First-principles data

DD-r2SCAN run on monoclinic hafnium oxide in P21/c, lanthanum–hydrogen defect pair (La_Hf–H_i), spin magnetic moments of 0 and 1 μB in charge states 0 and -1, respectively (remark: one charge is never the lowest (negative U)) finished: ΔQ (0/-1) = 2.43 amu^½ Å, maximum displacement of any atom between the q = 0 and q = -1 geometries = 0.18 Å
DD-r2SCAN run on beta-silicon nitride, antisite silicon on the nitrogen sublattice, N site with 3 Si ligands, mean bond length 1.73 Å, net spin moment 0 μB when the charge is +1 and 1 μB when it is 0 (remark: one charge is never the lowest (negative U)) finished: ΔQ (+1/0) = 3.52 amu^½ Å, maximum displacement of any atom between the q = +1 and q = 0 geometries = 0.57 Å
HISS run on α-quartz SiO2 in P3221, interstitial C, net spin 1 μB at charge -1 and 0 μB at charge -2 finished: ΔQ (-1/-2) = 1.87 amu^½ Å, maximum displacement of any atom between the q = -1 and q = -2 geometries = 0.18 Å